crystal & space group & case & functional & remark & result \\
\hline
Si3N4 (trisilicon tetranitride) & P31c & α-Si3N4-type, shear system (11-20)[0001], remaining stresses relaxed to zero & r²SCAN & this method missed its lab check; the indices depend on the axes' setting, which may be turned 180° about c from the usual one & τ_ideal (true shear stress, first peak) 32.5 GPa; ideal-strength-to-shear-modulus ratio 0.238 \\
BP (boron monophosphide) & F-43m & sheared along [11-2] on (111), cell otherwise free to relax & HSE06 on r²SCAN geometries & the same calculation in r2SCAN missed its lab check; another distortion may set in much earlier & ideal shear strength (estimated at the r2SCAN peak strain) 29.2 GPa \\
InP & F-43m & ordered alloy with N on 1 of 8 P sites, neutral In8P7N cell of symmetry F-43m, in shear on (111) along [11-2], other stresses relaxed & r²SCAN & not checked against measurements; earlier instabilities weren't tested & τ_ideal (true shear stress, first peak) 4.27 GPa; engineering shear strain at peak shear stress 31.5 %; solute-induced relative change in the ideal shear strength (ISS) of the host -10.2 % \\
TiAl (titanium monoaluminide) & P4/mmm & L1₀, (110)[1-10] shear, other stresses relaxed & PBEsol & the same calculation in r2SCAN missed its lab check & τ_ideal (true shear stress, first peak) 7.09 GPa \\
Sb2Te3 & R-3m & tetradymite structure, in shear on (0001) along [2-1-10], other stresses relaxed & rev-vdW-DF2 & the same calculation in r2SCAN+rVV10 missed its lab check & τ_ideal (true shear stress, first peak) 0.72 GPa \\
CdS & P63mc & wurtzite structure, in shear on (0001) along [2-1-10], other stresses relaxed & PBEsol & the same calculation in r2SCAN missed its lab check & τ_ideal (true shear stress, first peak) 2.76 GPa \\
AlAs (aluminium arsenide) & F-43m & sheared along [1-10] on (110), cell otherwise free to relax & PBEsol & the same calculation in r2SCAN missed its lab check; another distortion may set in much earlier & τ_ideal (true shear stress, first peak) 5.50 GPa \\
Nb & Im-3m & in shear on (110) along [001], other stresses relaxed & r²SCAN & this method missed its lab check; the structure may change to another form before the highest stress; in r2SCAN an instability sets in before the peak & τ_ideal (true shear stress, first peak) 16.2 GPa; ideal-strength-to-shear-modulus ratio 1.504 \\